Computed values

formula & symmetry & case & method & remark & substitutional energy [eV] \\
\hline
tetragonal CuSn$_2$S$_4$ & I4$_1$/amd, No. 141 & substitutional Ag impurity at the Cu site (Ag$_{\mathrm{Cu}}$), 1 in every 4 substituted & OFR2 & doubtful: it includes the strain energy of another functional's geometry & 0.38 \\